First-principles data

According to DD-PBE0 on HSE06 geometries, a niobium–silicon defect pair (NbZr–SiZr) in m-ZrO₂ (charge 0, spin 1/2, about C1 symmetry, nucleus: Zr with 7 O at 2.03 to 2.31 Å, 3.94 Å from the atom with the most spin) (remark: hardly checked against measurements for such a metal; the isotropic part is numerically unsure by about 3 MHz; the isotropic part lacks core polarization) has an a_iso(⁹¹Zr) of -5.98 MHz.

According to r2SCAN on HSE06 geometries, a lanthanum–yttrium defect pair (LaHf–YHf) in hafnium zirconium oxide (HfZrO₄) in #7 (polar orthorhombic phase, Hf and Zr in alternate (001) planes, charge -1, spin 1/2, about C1 symmetry, nucleus: Zr with 7 O at 2.04 to 2.30 Å, 4.04 Å from the atom with the most spin) (remark: this charge is never the stable one; the isotropic part is numerically unsure by about 3 MHz; the isotropic part lacks core polarization; in a test radical the isotropic part was over 25% off the all-electron value) has an a_iso(⁹¹Zr) of -13.6 MHz.

According to PBEsol on HSE06 geometries, an yttrium–yttrium defect pair (YZr–YZr) in ZrSiO₄ in #141 (charge -1, spin 1/2, about Cs symmetry, nucleus: Zr with 8 O at 2.12 to 2.30 Å, 4.1 Å from the atom with the most spin) (remark: the isotropic part is numerically unsure by about 3 MHz; the isotropic part lacks core polarization) has an a_iso(⁹¹Zr) of 1.33 MHz.

According to r2SCAN on HSE06 geometries, an aluminum–zirconium defect pair (AlY–ZrY) in bixbyite Y₂O₃ (charge 0, spin 1/2, on the Y site with 6 O at a mean 2.28 Å and the Y site with 6 O at a mean 2.28 Å, about C1 symmetry, nucleus: Zr with 6 O at 2.01 to 2.23 Å, part of the defect, 6.01 Å from the atom with the most spin) (remark: hardly checked against measurements for such a metal; the isotropic part is numerically unsure by about 3 MHz; the isotropic part lacks core polarization; in a test radical the isotropic part was over 25% off the all-electron value) has an a_iso(⁹¹Zr) of -0.31 MHz.